Simulation summary

crystal & space group & theory & remark & ΔH_mix relative to BaPbO3 (I4/mcm) and SrPbO3 (I4/mcm) [meV/atom] \\
\hline
BaSrPb2O6 & I-42m, #121 & r2SCAN50 & doubtful: the cell and its end members may not have kept one structure & 4.753 \\